DFT results

| compound | symmetry | functional | result |
|---|---|---|---|
| Ni9Cu3Ga4 | Pm-3m, #221 | DFT-r2SCAN | density 9.19 g/cm³; energy above competing phases 25 meV/atom; cohesive energy 4.29 eV/atom; states at Fermi level 0.64 per eV per atom |
| K6Mg5(CO3)8 | R-3 | r²SCAN+rVV10 | bulk modulus 78 GPa |
| Ca4Pd5Au3 | P2/m, #10 | DFT-r2SCAN | magnetic moment 0.00 μB per atom |
| Cs2NaTiCl6 | Fm-3m | DFT-PBE | magnetic moment 0.10 μB per atom |